{"compound": "TiYF₆", "space_group": "Fm-3m, #225", "method": "r²SCAN", "spin polarization ratio near the Fermi energy [%]": 100, "largest local magnetic moment (spin contribution) [μ_B]": 0.780}
{"compound": "CdHg2SeTe2", "space_group": "Cmc21", "system": "(010) surface, 11.7 Å film", "method": "HSE12s", "ionization potential [eV]": 5.6}
{"compound": "TeO2", "space_group": "Ima2", "system": "S substituting for O (site 2 of 3), 1 in 32", "method": "r²SCAN", "remark": "doubtful: it includes the strain energy of another functional's geometry", "substitution energy [eV]": 2.7}
{"compound": "Al₉CaSr₂", "space_group": "R-3m, #166", "system": "V_Al× (site 1 of 3), 48-atom supercell, elemental reference states", "method": "HSE06", "remark": "doubtful: it includes the strain energy of another functional's geometry", "E_f [eV]": 1.1}
{"compound": "CdSrSbBr", "space_group": "R-3m, #166", "system": "Hᵢ×, 32 atoms per supercell", "method": "rev-vdW-DF2", "remark": "doubtful: the moment doesn't fit the electron count, so bands are partly filled on this k-mesh", "cell spin magnetic moment [μ_B]": 0.781, "largest local magnetic moment (spin contribution) [μ_B]": 0.103}
{"compound": "Ga₇As₅Sb₂", "space_group": "P1, #1", "method": "PBEsol0", "computed widest band gap in the vicinity of the Fermi level [eV]": 1.364, "computed ε(lowest unoccupied) − ε(highest occupied) [eV]": 1.364}
{"compound": "ordered Mg₀.₂₅Zn₀.₅Hg₀.₂₅S₀.₂₅Te₀.₇₅", "space_group": "Amm2, #38", "method": "TASK", "harmonic average of the effective mass of holes over crystal directions [m_e]": 0.278}
{"compound": "Sc8GeAs5", "space_group": "I-4", "system": "Nb substituting for Sc (site 2 of 2), 1 in 16", "method": "r²SCAN+SOC", "remark": "doubtful: it includes the strain energy of another functional's geometry", "substitution energy [eV]": 1.2}